Simulation summary

| compound | system | functional | remark | result |
|---|---|---|---|---|
| Zn solute atom at the [001] symmetric tilt Σ5 (210) grain boundary in face-centred cubic Cu | Γ = 1/0.86 atoms/nm² | DFT-r2SCAN | not checked against measurements | free-surface segregation energy from a substitutional site in bulk Cu (negative if bound) (solute at its most stable site on either fracture surface) -0.34 eV |
| interfacial Ta in the Cu(111)/N-TaN(0001) coincidence interface (N-terminated TaN, WC structure type) | one solute atom per 0.66 nm², with TaN strained -0.6% and -0.6% to fit a 4:3 surface-cell match at 30° rotation | DFT-r2SCAN | not checked against measurements; an idealized interface, with no sites tried inside the TaN; the two sides sheared, so it depends on the coverage; the fracture surfaces are metastable | free-surface segregation energy from a substitutional site in bulk Cu (negative if bound) (solute on the Cu fracture surface) -0.02 eV |